DFT results

compound; symmetry; method; result
Y2S6O21; P-1; r²SCAN; "S–O nearest-neighbor distance 1.42 Å; Y–O nearest-neighbor distance 2.30 Å"
C₂₀H₃₂Cl₉In₃P₄; P1; r2SCAN+rVV10; "C–H nearest-neighbor distance 1.08 Å; minimum C–C interatomic distance 1.39 Å; C–P nearest-neighbor distance 1.81 Å; In–Cl nearest-neighbor distance 2.37 Å"
CsCa₂Cr₂H₁₁; I4/mmm; r²SCAN; "Cr–H nearest-neighbor distance 1.69 Å; Ca–H nearest-neighbor distance 2.41 Å; Cs–H nearest-neighbor distance 2.92 Å"
Fr₂TlScF₆; Fm-3m; r²SCAN; "Sc–F nearest-neighbor distance 2.02 Å; Tl–F nearest-neighbor distance 2.70 Å; Fr–F nearest-neighbor distance 3.35 Å"
Na4PuHf3S8; R-3m; r²SCAN; "Hf–S nearest-neighbor distance 2.60 Å; Pu–S nearest-neighbor distance 2.74 Å; Na–S nearest-neighbor distance 2.75 Å"
ScCo₁₂B₆; R-3m; r²SCAN; "Co–B nearest-neighbor distance 1.99 Å; Sc–B nearest-neighbor distance 2.96 Å"
ErPt₃; Pm-3m; r²SCAN; Er–Pt nearest-neighbor distance 2.88 Å
Ba₂CuO₂F₂; I4/mmm; r2SCAN+U; "Cu–O nearest-neighbor distance 2.05 Å; Ba–F nearest-neighbor distance 2.63 Å"
Cs₃Rb₂TlCl₆; C2/m; r2SCAN+rVV10; "Tl–Cl nearest-neighbor distance 3.24 Å; Rb–Cl nearest-neighbor distance 3.27 Å; Cs–Cl nearest-neighbor distance 3.41 Å"
NiV₂S₄; Fd-3m; r²SCAN; "Ni–S nearest-neighbor distance 2.18 Å; V–S nearest-neighbor distance 2.41 Å"
NiPd₂Se₄; C2/m; r²SCAN; "Ni–Se nearest-neighbor distance 2.42 Å; Pd–Se nearest-neighbor distance 2.53 Å"
Pd₂ScO₄; I4₁/a; r²SCAN; "Pd–O nearest-neighbor distance 1.99 Å; Sc–O nearest-neighbor distance 2.16 Å"
MgMn₈Si₁₀O₃₀; P1; r2SCAN+U; "Si–O nearest-neighbor distance 1.58 Å; Mn–O nearest-neighbor distance 1.82 Å; Mg–O nearest-neighbor distance 2.04 Å"
LiVHP₂O₇; P-1; r2SCAN+U; "H–O nearest-neighbor distance 1.03 Å; P–O nearest-neighbor distance 1.49 Å; Li–O nearest-neighbor distance 1.97 Å; V–O nearest-neighbor distance 2.10 Å"
Ta2NbIn; P4/mmm; r²SCAN; "Ta–Nb nearest-neighbor distance 2.83 Å; Ta–In nearest-neighbor distance 2.98 Å"
Ca₄Nb₂O₉; P1; r²SCAN; "Nb–O nearest-neighbor distance 1.87 Å; Ca–O nearest-neighbor distance 2.23 Å"
La₂RhIr₃As₄; P-4m2; r²SCAN; "Ir–As nearest-neighbor distance 2.46 Å; Rh–As nearest-neighbor distance 2.55 Å; La–As nearest-neighbor distance 3.25 Å"
Li2NpTe3; C2/m; r2SCAN+rVV10; "Li–Te nearest-neighbor distance 2.97 Å; Np–Te nearest-neighbor distance 3.04 Å"
Zr₃Co₃Ge₃H₂; P-62m; r²SCAN; "Co–H nearest-neighbor distance 1.81 Å; Zr–H nearest-neighbor distance 2.08 Å; Co–Ge nearest-neighbor distance 2.50 Å"
CaMg₅Au₂; Immm; r²SCAN; "Mg–Au nearest-neighbor distance 2.71 Å; Ca–Au nearest-neighbor distance 3.22 Å"
Pr2Fe17C3; R-3m; r²SCAN; "Fe–C nearest-neighbor distance 1.91 Å; minimum Fe–Fe interatomic distance 2.38 Å; Pr–C nearest-neighbor distance 2.56 Å"
C₆H₂K₂N₂O₄; Pnma; r2SCAN+rVV10; "C–H nearest-neighbor distance 1.08 Å; C–O nearest-neighbor distance 1.25 Å; C–N nearest-neighbor distance 1.33 Å; K–O nearest-neighbor distance 2.74 Å"
Pd3Pt2Zn3; Immm; r²SCAN; "Pt–Zn nearest-neighbor distance 2.58 Å; Pd–Zn nearest-neighbor distance 2.62 Å"
BaHfSe₃; C222₁; r2SCAN+rVV10; "Hf–Se nearest-neighbor distance 2.62 Å; Ba–Se nearest-neighbor distance 3.57 Å"